MACE-MPA-0 (machine-learned potential) predicts that Co$_2$PtNiSi$_4$ (Pm) has a bulk modulus of 182 GPa.
MACE-MPA-0 (machine-learned potential) gives Cs$_2$PtH$_6$ (Fm-3m) a bulk modulus of 18 GPa.
DFT (LDA) gives FeAl$_2$F$_9$ (P-3m1) ((0001) in-plane biaxial strain of +1%) a maximum local spin moment of 4.313 μ_B.
DFT-PBEsol predicts that ordered Hf$_{0.5}$Zr$_{0.5}$SnO$_4$ (P-4m2) has a ΔH$_f$ of -2.62 eV per atom.